Task: estimate the HSE06 on r²SCAN geometries result for an O atom (bonded to 1 In, 1 Ga and 1 Zn at 1.86 to 2.08 Å) in amorphous InGaZnO4 of low density (4.75 g/cm³) (defect-free, quenched sample 8) (remark: such values missed their lab check; a learned potential made the glass).
Answer: ¹⁷O quadrupolar coupling constant C_Q 6.32 MHz